Nb2AuC (space group R-3m), +0.5% equibiaxial strain in (10-10) | r2SCAN | unit-cell edge length a: 3.159 angstrom | c: 20.89 angstrom | mass per unit volume: 10.84 g/cm3 | mean nearest-neighbour (NN) spacing: 2.363 angstrom | shortest Nb–neighbor distance in the first coordination shell: 2.172 angstrom | distance from Nb to its farthest first-shell neighbor: 2.180 angstrom
Pb5Se4Te (space group C2/m) | r2SCAN | unit-cell edge length a: 14.65 angstrom | unit-cell parameter b: 4.418 angstrom | c: 10.83 angstrom | mass per unit volume: 8.054 g/cm3 | mean nearest-neighbour (NN) spacing: 3.089 angstrom | β angle of the conventional unit cell: 119.5 °